Simulation summary

Task: estimate the r2SCAN+rVV10 result for the Au(111)–Ca-terminated CaTiO3(010) interface.
Answer: spacing 2.57 Å